| Formula | System | Theory | Remark | Gibbs energy of the fourth transition state relative to the separated reactants (Si-O breaks and H transfer, 25 °C) [kJ/mol] |
|---|---|---|---|---|
| gallium silicate model compound SiF3-OGa(OH)2(H2O) undergoing Si–O cleavage by OH⁻ in aqueous medium | 3 further explicit waters, etchant at 1 mol/L, associative path | r2SCAN-D4/SMD//B3LYP-D4 | this method missed its lab check; the vibrations don't confirm a saddle; includes the metal's uptake of water; the metal may hold too few waters; forms with a further bridge, which can be much lower, were left out | -44.6 |